Calculated properties

With scalar-relativistic r2SCAN, we obtain for a two-atom system of uncharged P and Tl in free space (lowest electronic state found, spin-unrestricted) an expectation value of the total spin-squared operator S² at r = 0.6 Å of 0.75, an expectation value of the total spin-squared operator S² at r = 0.7 Å of 0.53, an expectation value of the total spin-squared operator S² at r = 0.8 Å of 0.00, an expectation value of the total spin-squared operator S² at r = 0.9 Å of 0.00, an expectation value of the total spin-squared operator S² at r = 1 Å of 0.00 and an expectation value of the total spin-squared operator S² at r = 1.1 Å of 0.00.

With scalar-relativistic r2SCAN, we obtain for an isolated pair of neutral Sr and W atoms (lowest electronic state found, spin-unrestricted) an expectation value of the total spin-squared operator S² at r = 0.35 Å of 6.00, an expectation value of the total spin-squared operator S² at r = 0.4 Å of 0.00, an expectation value of the total spin-squared operator S² at r = 0.45 Å of 0.00, an expectation value of the total spin-squared operator S² at r = 0.5 Å of 0.00, an expectation value of the total spin-squared operator S² at r = 0.6 Å of 0.00 and an expectation value of the total spin-squared operator S² at r = 0.7 Å of 0.00.

Calculations on a two-atom system of uncharged Mg and Ga in free space (lowest electronic state found, spin-unrestricted) with scalar-relativistic r2SCAN yield an expectation value of the total spin-squared operator S² at r = 1.8 Å of 3.76, an expectation value of the total spin-squared operator S² at r = 2 Å of 0.79, an expectation value of the total spin-squared operator S² at r = 2.2 Å of 0.78, an expectation value of the total spin-squared operator S² at r = 2.4 Å of 0.77 and an expectation value of the total spin-squared operator S² at r = 2.6 Å of 0.77.

Calculations on a two-atom system of uncharged O and I in free space (lowest electronic state found, spin-unrestricted) with scalar-relativistic r2SCAN yield an expectation value of the total spin-squared operator S² at r = 1.8 Å of 0.76.

Calculations on a two-atom system of uncharged Mg and Sc in free space (lowest electronic state found, spin-unrestricted) with scalar-relativistic r2SCAN yield an expectation value of the total spin-squared operator S² at r = 2.8 Å of 3.76.

Calculations on a two-atom system of uncharged H and Pt in free space (lowest electronic state found, spin-unrestricted) with scalar-relativistic r2SCAN yield an expectation value of the total spin-squared operator S² at r = 0.3 Å of 0.75, an expectation value of the total spin-squared operator S² at r = 0.35 Å of 0.75, an expectation value of the total spin-squared operator S² at r = 0.4 Å of 0.75, an expectation value of the total spin-squared operator S² at r = 0.45 Å of 0.75, an expectation value of the total spin-squared operator S² at r = 0.5 Å of 0.75 and an expectation value of the total spin-squared operator S² at r = 0.6 Å of 0.75.

Calculations on an isolated pair of neutral O and Ne atoms (lowest electronic state found, spin-unrestricted) with scalar-relativistic r2SCAN yield an expectation value of the total spin-squared operator S² at r = 0.7 Å of 0.00, an expectation value of the total spin-squared operator S² at r = 0.8 Å of 0.00, an expectation value of the total spin-squared operator S² at r = 0.9 Å of 0.00, an expectation value of the total spin-squared operator S² at r = 1 Å of 0.00, an expectation value of the total spin-squared operator S² at r = 1.1 Å of 0.00 and an expectation value of the total spin-squared operator S² at r = 1.2 Å of 0.00.

With scalar-relativistic r2SCAN, we obtain for an isolated pair of neutral Be and Ni atoms (lowest electronic state found, spin-unrestricted) an expectation value of the total spin-squared operator S² at r = 0.1 Å of 2.00, an expectation value of the total spin-squared operator S² at r = 0.125 Å of 2.00, an expectation value of the total spin-squared operator S² at r = 0.15 Å of 2.00, an expectation value of the total spin-squared operator S² at r = 0.2 Å of 2.00, an expectation value of the total spin-squared operator S² at r = 0.25 Å of 2.00 and an expectation value of the total spin-squared operator S² at r = 0.3 Å of 2.00.

With scalar-relativistic r2SCAN, we obtain for a two-atom system of uncharged Pd and Lu in free space (lowest electronic state found, spin-unrestricted) an expectation value of the total spin-squared operator S² at r = 0.35 Å of 0.75, an expectation value of the total spin-squared operator S² at r = 0.4 Å of 0.75, an expectation value of the total spin-squared operator S² at r = 0.45 Å of 3.76, an expectation value of the total spin-squared operator S² at r = 0.5 Å of 3.75, an expectation value of the total spin-squared operator S² at r = 0.6 Å of 3.75 and an expectation value of the total spin-squared operator S² at r = 0.7 Å of 3.75.

Calculations on a two-atom system of uncharged La and Hg in free space (lowest electronic state found, spin-unrestricted) with scalar-relativistic r2SCAN yield an expectation value of the total spin-squared operator S² at r = 0.9 Å of 3.76, an expectation value of the total spin-squared operator S² at r = 1 Å of 1.76, an expectation value of the total spin-squared operator S² at r = 1.1 Å of 0.76, an expectation value of the total spin-squared operator S² at r = 1.2 Å of 0.76, an expectation value of the total spin-squared operator S² at r = 1.3 Å of 0.76 and an expectation value of the total spin-squared operator S² at r = 1.4 Å of 0.76.

With scalar-relativistic r2SCAN, we obtain for a two-atom system of uncharged Cr and Sn in free space (lowest electronic state found, spin-unrestricted) an expectation value of the total spin-squared operator S² at r = 1.3 Å of 6.20, an expectation value of the total spin-squared operator S² at r = 1.4 Å of 6.46, an expectation value of the total spin-squared operator S² at r = 1.5 Å of 6.44, an expectation value of the total spin-squared operator S² at r = 1.6 Å of 6.48, an expectation value of the total spin-squared operator S² at r = 1.8 Å of 6.68 and an expectation value of the total spin-squared operator S² at r = 2 Å of 6.99.

Calculations on a two-atom system of uncharged C and Zn in free space (lowest electronic state found, spin-unrestricted) with scalar-relativistic r2SCAN yield an expectation value of the total spin-squared operator S² at r = 0.4 Å of 0.00, an expectation value of the total spin-squared operator S² at r = 0.45 Å of 2.01, an expectation value of the total spin-squared operator S² at r = 0.5 Å of 2.01, an expectation value of the total spin-squared operator S² at r = 0.6 Å of 2.01, an expectation value of the total spin-squared operator S² at r = 0.7 Å of 2.01 and an expectation value of the total spin-squared operator S² at r = 0.8 Å of 2.01.

With scalar-relativistic r2SCAN, we obtain for an isolated pair of neutral Cu and Sn atoms (lowest electronic state found, spin-unrestricted) an expectation value of the total spin-squared operator S² at r = 1.3 Å of 3.76, an expectation value of the total spin-squared operator S² at r = 1.4 Å of 3.76, an expectation value of the total spin-squared operator S² at r = 1.5 Å of 3.76, an expectation value of the total spin-squared operator S² at r = 1.6 Å of 0.76, an expectation value of the total spin-squared operator S² at r = 1.8 Å of 0.76 and an expectation value of the total spin-squared operator S² at r = 2 Å of 0.76.

With scalar-relativistic r2SCAN, we obtain for a two-atom system of uncharged Cd and Sb in free space (lowest electronic state found, spin-unrestricted) an expectation value of the total spin-squared operator S² at r = 0.35 Å of 3.76, an expectation value of the total spin-squared operator S² at r = 0.4 Å of 3.76, an expectation value of the total spin-squared operator S² at r = 0.45 Å of 3.76, an expectation value of the total spin-squared operator S² at r = 0.5 Å of 1.75, an expectation value of the total spin-squared operator S² at r = 0.6 Å of 0.75 and an expectation value of the total spin-squared operator S² at r = 0.7 Å of 0.76.

With scalar-relativistic r2SCAN, we obtain for a two-atom system of uncharged Se and Br in free space (lowest electronic state found, spin-unrestricted) an expectation value of the total spin-squared operator S² at r = 0.7 Å of 0.77, an expectation value of the total spin-squared operator S² at r = 0.8 Å of 0.76, an expectation value of the total spin-squared operator S² at r = 0.9 Å of 0.76, an expectation value of the total spin-squared operator S² at r = 1 Å of 0.76, an expectation value of the total spin-squared operator S² at r = 1.1 Å of 0.76 and an expectation value of the total spin-squared operator S² at r = 1.2 Å of 0.76.

Calculations on an isolated pair of neutral K and Rh atoms (lowest electronic state found, spin-unrestricted) with scalar-relativistic r2SCAN yield an expectation value of the total spin-squared operator S² at r = 0.25 Å of 2.01, an expectation value of the total spin-squared operator S² at r = 0.3 Å of 2.01, an expectation value of the total spin-squared operator S² at r = 0.35 Å of 6.01, an expectation value of the total spin-squared operator S² at r = 0.4 Å of 2.01, an expectation value of the total spin-squared operator S² at r = 0.45 Å of 0.00 and an expectation value of the total spin-squared operator S² at r = 0.5 Å of 0.00.

Calculations on an isolated pair of neutral Ca and Br atoms (lowest electronic state found, spin-unrestricted) with scalar-relativistic r2SCAN yield an expectation value of the total spin-squared operator S² at r = 2 Å of 0.75 and an expectation value of the total spin-squared operator S² at r = 2.2 Å of 0.75.

With scalar-relativistic r2SCAN, we obtain for an isolated pair of neutral Cl and Se atoms (lowest electronic state found, spin-unrestricted) an expectation value of the total spin-squared operator S² at r = 0.5 Å of 8.75, an expectation value of the total spin-squared operator S² at r = 0.6 Å of 3.76, an expectation value of the total spin-squared operator S² at r = 0.7 Å of 3.76, an expectation value of the total spin-squared operator S² at r = 0.8 Å of 3.76, an expectation value of the total spin-squared operator S² at r = 0.9 Å of 0.76 and an expectation value of the total spin-squared operator S² at r = 1 Å of 0.76.

With scalar-relativistic r2SCAN, we obtain for a two-atom system of uncharged Nb and Sb in free space (lowest electronic state found, spin-unrestricted) an expectation value of the total spin-squared operator S² at r = 1.4 Å of 2.02, an expectation value of the total spin-squared operator S² at r = 1.5 Å of 6.03, an expectation value of the total spin-squared operator S² at r = 1.6 Å of 6.04, an expectation value of the total spin-squared operator S² at r = 1.8 Å of 6.05, an expectation value of the total spin-squared operator S² at r = 2 Å of 2.04 and an expectation value of the total spin-squared operator S² at r = 2.2 Å of 2.12.

Calculations on a two-atom system of uncharged H and Pb in free space (lowest electronic state found, spin-unrestricted) with scalar-relativistic r2SCAN yield an expectation value of the total spin-squared operator S² at r = 1.3 Å of 0.75, an expectation value of the total spin-squared operator S² at r = 1.4 Å of 0.75 and an expectation value of the total spin-squared operator S² at r = 1.5 Å of 0.75.

With scalar-relativistic r2SCAN, we obtain for a two-atom system of uncharged Si and Rh in free space (lowest electronic state found, spin-unrestricted) an expectation value of the total spin-squared operator S² at r = 0.2 Å of 0.77, an expectation value of the total spin-squared operator S² at r = 0.25 Å of 0.77, an expectation value of the total spin-squared operator S² at r = 0.3 Å of 0.78, an expectation value of the total spin-squared operator S² at r = 0.35 Å of 3.77, an expectation value of the total spin-squared operator S² at r = 0.4 Å of 3.75 and an expectation value of the total spin-squared operator S² at r = 0.45 Å of 3.75.

With scalar-relativistic r2SCAN, we obtain for a two-atom system of uncharged Rb and Zr in free space (lowest electronic state found, spin-unrestricted) an expectation value of the total spin-squared operator S² at r = 0.7 Å of 3.76, an expectation value of the total spin-squared operator S² at r = 0.8 Å of 3.76, an expectation value of the total spin-squared operator S² at r = 0.9 Å of 3.76, an expectation value of the total spin-squared operator S² at r = 1 Å of 3.76, an expectation value of the total spin-squared operator S² at r = 1.1 Å of 0.76 and an expectation value of the total spin-squared operator S² at r = 1.2 Å of 0.75.

With scalar-relativistic r2SCAN, we obtain for a two-atom system of uncharged Ne and Cl in free space (lowest electronic state found, spin-unrestricted) an expectation value of the total spin-squared operator S² at r = 1.5 Å of 0.75, an expectation value of the total spin-squared operator S² at r = 1.6 Å of 0.75, an expectation value of the total spin-squared operator S² at r = 1.8 Å of 0.76, an expectation value of the total spin-squared operator S² at r = 2 Å of 0.76, an expectation value of the total spin-squared operator S² at r = 2.2 Å of 0.76 and an expectation value of the total spin-squared operator S² at r = 2.4 Å of 0.76.

With scalar-relativistic r2SCAN, we obtain for a two-atom system of uncharged Mg and Ru in free space (lowest electronic state found, spin-unrestricted) an expectation value of the total spin-squared operator S² at r = 1.8 Å of 2.06, an expectation value of the total spin-squared operator S² at r = 2 Å of 2.06, an expectation value of the total spin-squared operator S² at r = 2.2 Å of 2.06 and an expectation value of the total spin-squared operator S² at r = 2.4 Å of 6.08.